Calculated properties

According to r²SCAN+rVV10, orthorhombic AlHfVO₆ (Pna2₁, #33) has a mass density of 6.70 g/cm³, an energy relative to competing phases of 6 meV/atom and a cohesive energy of 6.82 eV/atom.

According to r2SCAN, triclinic LiMn₂Si₄B₂₄ (P1, #1) has a mass density of 2.87 g/cm³, an energy relative to competing phases of 62 meV/atom and a cohesive energy of 5.74 eV/atom.

At the r2SCAN level, rhombohedral RbNbO₃ (R3̄c, #167) shows a mass density of 4.62 g/cm³, an energy relative to competing phases of 9 meV/atom and a cohesive energy of 5.86 eV/atom.

According to r2SCAN, Ca3Y2Sb4 (P21/c) has a mass density of 4.81 g/cm³.

According to r2SCAN, trigonal Zn₃WO₅ (P3, #143) has a mass density of 7.51 g/cm³, an energy relative to competing phases of 107 meV/atom and a cohesive energy of 4.65 eV/atom.

According to r2SCAN, monoclinic Sm₄EuNi₃C (P2₁/m, #11) has a mass density of 7.64 g/cm³, an energy relative to competing phases of 81 meV/atom and a density of states at the Fermi level of 0.68 per eV per atom.

According to r2SCAN, Ti5WB9 (Cmcm) has a mass density of 6.24 g/cm³, an energy relative to competing phases of 4 meV/atom, a cohesive energy of 6.82 eV/atom and a density of states at the Fermi level of 0.17 per eV per atom.

According to r²SCAN+U, monoclinic ZnCo₄Fe₆GeO₁₆ (Cm, #8) has a mass density of 5.34 g/cm³ and an energy relative to competing phases of 33 meV/atom.